Computed values

| Formula | Case | Theory | Result |
|---|---|---|---|
| TS2 for the aqueous HCl cleavage of the Ta-N bond in the TaO(OH)2-NHTaO(OH)2 cluster modelling an oxidized Ta nitride surface | 3 further explicit waters, etchant at 1 mol/L, its parts already together, a path on which the metal first binds the new group; at this point: Ta-N breaks and H transfer | B3LYP-D4/C-PCM | d(Ta–N) for the bond to the leaving group 3.280 Å; abs(ν_imag) 32 cm^-1 |
| protolytic elimination of CH4 from Ta(CH3)3Cl2 + N2H4 to form Ta(NH2NH)(CH3)2Cl2 in the gas phase | - | ωB97X-D3(BJ) | length of the newly formed Ta–N bond in the first product 1.96 Å; Mayer's bond order for the new tantalum-nitrogen bond in the first-listed product 1.51; net atomic charge of Ta in the first product by Hirshfeld partitioning 0.62 e; newly formed H–C bond distance in product 2 1.10 Å; H–C Mayer bond order in the second product (new bond) 1.00 |